## F impurity in the Σ19 (116)[1-10] symmetric tilt boundary of bcc molybdenum, interstitial impurity, 3.27 impurity atoms per nm²
LAK + Landauer transport results
remark: the same calculation in r2SCAN missed its lab check on pure metals' clean boundaries; the solute changed the boundary's structure; may not be converged
specific resistance added to the clean boundary's: 0.051 fΩ m²
specific resistance: 0.948 fΩ m²
mean electron reflection probability: 53.1 %
Landauer conductance per area: 0.5606 ×10¹⁵ S/m²

## interstitial B solute at the symmetric Σ5 (310) grain boundary with tilt axis [001] in CsCl-structure RuAl, GB solute coverage = 3.55 atoms nm⁻²
PBEsol + Landauer transport results
remark: the same calculation in r2SCAN missed its lab check on pure metals' clean boundaries; the solute changed the boundary's structure; may not be converged
specific resistance added to the clean boundary's: -0.35 fΩ m²
specific resistance: 1.89 fΩ m²
mean electron reflection probability: 71.3 %
Landauer conductance per area: 0.3770 ×10¹⁵ S/m²

## C atom occupying a grain-boundary interstice in hcp Ru, asymmetric 64° boundary, (8 -9 1 12)/(3 2 -5 -18), MLFF-screened site, rank 44 out of 106 counting from the most stable, areal solute concentration 0.8 atoms/nm²
LAK + Landauer transport results
remark: the same calculation in r2SCAN missed its lab check on pure metals' clean boundaries
specific resistance added to the clean boundary's: 0.036 fΩ m²
specific resistance: 0.735 fΩ m²
mean electron reflection probability (incident from the (8 -9 1 12) grain): 55.1 %
mean electron reflection probability (incident from the (3 2 -5 -18) grain): 56.9 %
Landauer conductance per area: 0.7621 ×10¹⁵ S/m²

## fcc Ir asymmetric Σ75 grain boundary (3 -4 0)/(2 -11 10) (52.2°) with interstitial C, MLFF-screened site, rank 2 out of 160 counting from the most stable, areal solute concentration 0.9 atoms/nm²
PBEsol + Landauer transport results
remark: the same calculation in r2SCAN missed its lab check on pure metals' clean boundaries
specific resistance added to the clean boundary's: 0.019 fΩ m²
specific resistance: 0.591 fΩ m²
mean electron reflection probability (incident from the (3 -4 0) grain): 55.1 %
mean electron reflection probability (incident from the (2 -11 10) grain): 54.4 %
Landauer conductance per area: 0.9254 ×10¹⁵ S/m²

## Ni substituting for Al at the asymmetric 52.2° grain boundary (3 -4 0)/(2 -11 10) (Σ75) in CsCl-type NiAl, lowest arrangement found, 1.63 antisite atoms per nm²
r²SCAN + Landauer transport results
remark: this method missed its lab check on pure metals' clean boundaries; includes any change in the boundary's own structure; may depend on the cell's size; may not be converged
specific resistance added to the clean boundary's: 0.026 fΩ m²

## S at the Σ3(111)[1-10] coherent twin boundary in fcc Cu, substitutional (Cu replaced), solute loading 1.51 atoms per nm²
PBEsol + Landauer transport results
remark: the same calculation in r2SCAN missed its lab check on pure metals' clean boundaries; the solute hardly binds there; the solute's site lies off the boundary plane; may not be converged
specific resistance added to the clean boundary's: 0.215 fΩ m²
specific resistance: 0.242 fΩ m²
mean electron reflection probability: 21.2 %
Landauer conductance per area: 0.8778 ×10¹⁵ S/m²

## Sc substituting for Al at the Σ3 (112)[1-10] symmetric tilt grain boundary in L12 Al3Sc, GB solute coverage = 1.22 atoms nm⁻²
r²SCAN + Landauer transport results
remark: this method missed its lab check on pure metals' clean boundaries; may not be converged
specific resistance added to the clean boundary's: 0.040 fΩ m²
specific resistance: 1.82 fΩ m²
mean electron reflection probability: 50.5 %
Landauer conductance per area: 0.2783 ×10¹⁵ S/m²

## O at the Σ11 (113)[1-10] symmetric tilt grain boundary in fcc Rh, interstitial impurity, 8.35 impurity atoms per nm²
LAK + Landauer transport results
remark: the same calculation in r2SCAN missed its lab check on pure metals' clean boundaries
specific resistance added to the clean boundary's: 0.306 fΩ m²
specific resistance: 0.492 fΩ m²
mean electron reflection probability: 53.9 %
Landauer conductance per area: 1.097 ×10¹⁵ S/m²

## Cl replacing Si at a (011) twin boundary in NiSi (MnP-type), GB solute coverage = 3.01 atoms nm⁻²
LAK + Landauer transport results
remark: the same calculation in r2SCAN missed its lab check on pure metals' clean boundaries; may not be converged
specific resistance added to the clean boundary's: 0.31 fΩ m²
specific resistance: 2.20 fΩ m²
mean electron reflection probability: 55.2 %
Landauer conductance per area: 0.2509 ×10¹⁵ S/m²

## S substituting for Co at the Σ3 (112)[1-10] symmetric tilt grain boundary in fluorite CoSi2, GB solute coverage = 2.89 atoms nm⁻²
r²SCAN + Landauer transport results
remark: this method missed its lab check on pure metals' clean boundaries; may not be converged
specific resistance added to the clean boundary's: 0.89 fΩ m²
specific resistance: 2.60 fΩ m²
mean electron reflection probability: 67.8 %
Landauer conductance per area: 0.2610 ×10¹⁵ S/m²

## F at the symmetric Σ5 (310)[001] tilt GB in W (bcc), interstitial impurity, 6.3 impurity atoms per nm²
LAK + Landauer transport results
remark: the same calculation in r2SCAN missed its lab check on pure metals' clean boundaries; the solute changed the boundary's structure; may not be converged
specific resistance added to the clean boundary's: 0.63 fΩ m²
specific resistance: 1.92 fΩ m²
mean electron reflection probability: 59.5 %
Landauer conductance per area: 0.3104 ×10¹⁵ S/m²

## θ-CuAl2 asymmetric 31° (-5 -3 4)/(-3 2 1) GB with interstitial O, MLFF-screened site, rank 80 out of 88 counting from the most stable, areal solute concentration 0.91 atoms/nm²
r²SCAN + Landauer transport results
remark: this method missed its lab check on pure metals' clean boundaries
specific resistance added to the clean boundary's: 0.072 fΩ m²
specific resistance: 1.07 fΩ m²
mean electron reflection probability (incident from the (-5 -3 4) grain): 51.1 %
mean electron reflection probability (incident from the (-3 2 1) grain): 49.6 %
Landauer conductance per area: 0.4702 ×10¹⁵ S/m²